First-principles data

compound  case  method  remark  result
bare GaN(10-10)  Ga atom (bonded to 3 C, and to N of the surface) of intact adsorbed GaMe3, coverage 1.01 per nm²  r2SCAN+rVV10  at best metastable, as a reacted form is lower  Ga-C bond length (min) 1.98 Å; longest Ga–C bond length 2.03 Å; Ga–N bond length to the surface 2.09 Å; Δz above the uppermost heavy atom of the adsorbate-free surface 2.0 Å
bare m-HfO2(-111) surface  Ga atom (in C4H10Ga; bonded to 2 C, and to 2 O of the surface) of the adsorbed product of the step GaEt3 → GaEt2* + Et*, θ = 0.76 nm⁻²  r2SCAN+rVV10  the product may have lower forms  Ga-C bond length (min) 1.97 Å; longest Ga–C bond length 1.98 Å; shortest Ga–O bond length to the surface 1.91 Å; longest Ga–O bond length to the surface 2.10 Å; Δz above the uppermost heavy atom of the adsorbate-free surface 1.3 Å